Calculated properties

## Cs2LiYBi2 [#72]
r²SCAN+rVV10 results
energy above the convex hull: 14 meV/atom
energy of cohesion: 2.88 eV per atom
density: 5.29 g/cm^3
ΔEf with SOC: -0.764 eV per atom

## Cs2TlCaCl5 [#123]
r²SCAN+rVV10 results
electric field gradient Vzz at Cs: -3.89 ×10²¹ V/m²
ηQ(Cs): 0.00
unsigned quadrupole coupling constant (QCC) of Cs: 0.323 MHz
highest NQR transition frequency for Cs: 0.069 MHz
electric field gradient Vzz at Tl: -13.7 ×10²¹ V/m²
ηQ(Tl): 0.00

## CsLuZnTeSe2 [#63]
r²SCAN+rVV10 results
mean Cs Bader volume: 39.2 Å³
mean Lu Bader volume: 14.9 Å³
mean Zn Bader volume: 14.7 Å³
mean Te Bader volume: 41.8 Å³
mean Se Bader volume: 38.8 Å³

## KP4N7 [#62]
DFT (r2SCAN) results
me*: 0.87 mₑ

## SrMg4Pd2 [#136]
DFT (r2SCAN) results
DOS at EF: 0.46 per eV per atom

## LaAgSn2 [#63]
DFT (r2SCAN) results
CIELAB lightness: 79
a* (CIELAB colour): 1
b* (CIELAB color): 3
CIE 1976 a,b chroma: 3

## calcite-type AlBO3 [#167]
hybrid DFT (HSE06) results
calculated band gap Eg: 7.94 eV

## Hf2Zn2In [#127]
DFT (r2SCAN) results
CIELAB lightness: 77
a* (CIELAB colour): 1
b* (CIELAB color): -1
CIE 1976 a,b chroma: 2

## La3RhGa3Si2 [#189]
DFT (r2SCAN) results
CIELAB lightness: 79
a* (CIELAB colour): 1
b* (CIELAB color): 2
CIE 1976 a,b chroma: 2

## La2Ir9Al16 [#71]
DFT (r2SCAN) results
interband ε2 at 0.5 eV: 47
interband ε2 at 0.75 eV: 29
interband ε2 at 1 eV: 29
interband ε2 at 1.25 eV: 25
interband ε2 at 1.5 eV: 20
interband ε2 at 2 eV: 16

## Cu2SiTe2Se [#36]
DFT (r2SCAN) results
elastic stiffness C11: 105 GPa
elastic stiffness C12: 46.0 GPa
elastic stiffness C13: 33.3 GPa
elastic stiffness C22: 103 GPa
elastic stiffness C23: 32.1 GPa
elastic stiffness C33: 122 GPa

## YPd3Ga4 [P4/mmm]
DFT (r2SCAN) results
mean Y Bader volume: 16.6 Å³
mean Pd Bader volume: 22.0 Å³
mean Ga Bader volume: 15.6 Å³

## Bi17W3O33 [#1]
r²SCAN+U results
me* at 22° from [1−10]: 1.3 mₑ
me* at 24° from [111]: 2.3 mₑ
me* at 12° from [11−1]: 4.5 mₑ

## Hg5Re2O10 [#14]
r²SCAN+rVV10 results
energy above the convex hull: 0.0 meV/atom
energy of cohesion: 3.98 eV per atom
density: 8.77 g/cm^3
ΔEf with SOC: -1.135 eV per atom

## MnFeGa [#107]
DFT (r2SCAN) results
bare Drude plasma energy: 5.92 eV
lowest unscreened intraband plasma energy over electric-field directions: 5.86 eV
lowest-energy plasmon: 16.93 eV
solar absorptance αs (opaque): 42 %
T_lum (film thickness 10 nm): 28 %
width of the energy range where the principal components of Re ε differ in sign: 0.00 eV

## C10H11Cl4GaN2 [#36]
r²SCAN+rVV10 results
b-axis electron effective mass: 27 mₑ
electron effective mass me* along the a direction: 34 mₑ